DFT results

NiRu3Si8 (space group Pm-3m); GGA-PBEsol; bulk modulus K 176 GPa
ZrHfNi4Si4 (space group Cmmm, no. 65); MACE-MPA-0 (machine-learned potential); bulk modulus K 160 GPa
NbTaC (space group P3m1, no. 156); GGA-PBEsol; bulk modulus K 254 GPa
Si6Sn3Ge2C (space group P3, no. 143); r2SCAN meta-GGA; bulk modulus K 82 GPa